Computed values

cubic ErNiSb(110) covered by L12 VIr3(110)
functional: r2SCAN+rVV10
shortest interatomic distance across the interface: 2.48 angstrom
interface dipole (ID): 0.989 eV